Simulation summary

compound	symmetry	case	method	remark	⁶⁷Zn isotropic hyperfine interaction A_iso [MHz]	⁶⁷Zn anisotropic hyperfine constant b (A∥ = a + 2b) [MHz]
wurtzite ZnO	-	C atom occupying an O lattice site, charge +1, spin 3/2, about C3v symmetry, nucleus: Zn with 4 O at 1.96 to 1.99 Å, 3.81 Å from the atom with the most spin, mean of 6 alike	PBEsol on HSE06 geometries	this charge is never the stable one; the isotropic part lacks core polarization	-0.93	0.07
ZnGaInO4	P2/m	S atom occupying an O lattice site, Ga and Zn ordered in rows, charge +1, spin 1/2, on the O site with 2 Ga and 2 Zn at a mean 2.03 Å, about Cs symmetry, nucleus: Zn with 4 O at 1.91 to 2.02 Å and 1 S at 2.46 Å, 2.46 Å from the atom with the most spin	HSE	this charge is never the stable one; the isotropic part lacks core polarization	-32.6	5.66
diamond cubic Si	Fd-3m	In on Si's site next to Zn on Si's site, charge 0, spin 1/2, about Cs symmetry, nucleus: Zn with 3 Si at 2.32 to 2.38 Å and 1 In at 2.89 Å, part of the defect, 2.38 Å from the atom with the most spin	PBEsol on HSE06 geometries	the cell is far too small for this state; the isotropic part lacks core polarization	-3.44	5.22